Simulation summary

[HSE06] δ-Al₃Ni₂ [P3̄m1], Fe_Ni defect, 1 in 18: substitutional energy = 2.58 eV
[PET-OMat-S (machine-learned potential)] Ag₆InSn [P6̄m2], Ga_Sn defect, 1 in 6: substitutional energy = 0.03 eV
[PET-OMAD-S (machine-learned potential)] PdF2 [Pa-3], In substituting for Pd, 1 in 8: substitutional energy = -3.76 eV
[PBEsol] SrSi2-type BaSi₂, Na_Si defect, 1 in 16 (remark: doubtful): substitutional energy = 1.24 eV
[r²SCAN] AuHfNi₄ [F4̄3m], Li_Ni defect, 1 in 16: substitutional energy = 0.49 eV
[MACE-MPA-0 (machine-learned potential)] C₂Si₃Sn [P3m1], P_C defect (site 2 of 4), 1 in 12: substitutional energy = -1.14 eV
[rVV10] HfMo₃Se₂Te₆ [P3m1], As_Te defect (site 5 of 6), 1 in 24: substitutional energy = 0.72 eV
[SevenNet-0 (machine-learned potential)] B₂Ba₄N₄O [Cmce], Ge_B defect, 1 in 8: substitutional energy = 3.40 eV
[vdW-DF-C09] LaIrAl3 [I4mm], Zr substituting for La, 1 in 5 (remark: doubtful: it includes the strain energy of another functional's geometry): substitutional energy = 1.09 eV
[r2SCAN+rVV10] B7P2As3Sb2 [R3m], C substituting for B (next to 1 As and 3 P), 1 in 28: substitutional energy = 3.02 eV
[PET-MAD-S 1.6 (machine-learned potential)] B11 TiAu [P4/nmm], Sn substituting for Ti, 1 in 16: substitutional energy = 0.94 eV
[HSE06] Rb2SeF4Br2 [I4/mmm], Cs substituting for Rb, 1 in 8 (remark: doubtful: it includes the strain energy of another functional's geometry): substitutional energy = -0.03 eV
[r²SCAN] MnFeAl2 [I-4m2], Zn substituting for Al (site 2 of 2), 1 in 18: substitutional energy = 0.52 eV
[vdW-DF2] Sc3InAl3N7 [Cm], Pb substituting for Sc (site 3 of 3), 1 in 9 (remark: doubtful: it includes the strain energy of another functional's geometry): substitutional energy = 7.77 eV
[PBEsol] D022 NbPd3 [I4/mmm], Li substituting for Pd (site 2 of 2), 1 in 27: substitutional energy = 0.79 eV
[AM05] AuPd₂Si₄ [R3̄m], Ge_Si defect (7-fold site), 1 in 28 (remark: doubtful: it includes the strain energy of another functional's geometry): substitutional energy = 0.29 eV
[PET-MAD-S 1.6 (machine-learned potential)] In₂LaMgPd₄ [R3̄m], Cd_Mg defect, 1 in 4: substitutional energy = 0.72 eV
[MS-PBEl] Al₄MgPd₃Y₂ [P4̄m2], Cu_Pd defect (8-fold site), 1 in 12 (remark: doubtful: it includes the strain energy of another functional's geometry): substitutional energy = 1.49 eV
[WC] GaAlAsSb [Cm], Ge substituting for Ga (site 1 of 3), 1 in 9 (remark: doubtful: it includes the strain energy of another functional's geometry): substitutional energy = 0.97 eV
[r²SCAN] AlCr₄W [F4̄3m], Sb_Cr defect, 1 in 16: substitutional energy = 1.75 eV
[r²SCAN] Mg₅Zn₃ [C2/m], Sn_Zn defect (next to 8 Mg and 4 Zn), 1 in 12 (remark: doubtful): substitutional energy = 0.32 eV
[PET-OMat-S (machine-learned potential)] MgPt2Ga [I4/mmm], Cd substituting for Mg, 1 in 8: substitutional energy = 1.48 eV
[AM05] L12 Fe3Ga [Pm-3m], W substituting for Fe, 1 in 24 (remark: doubtful: it includes the strain energy of another functional's geometry): substitutional energy = 1.03 eV
[r2SCAN+rVV10] SrPdAgGe2 [I-4m2], In substituting for Pd, 1 in 5: substitutional energy = 0.48 eV